When Zr2Sn2Se5S in Pmn21 is calculated with HSE06+D3, the heat of formation is -1.13 eV per atom. When K2NiBrCl4 in #123 is calculated with r2SCAN+U+rVV10, the heat of formation is -1.36 eV per atom. When Li2OsVO6 in R3 is calculated with r2SCAN+U, the heat of formation is -1.96 eV per atom. We ran DFT-r2SCAN on Th3P4-type Pa3As4 and found that its heat of formation is -1.18 eV per atom.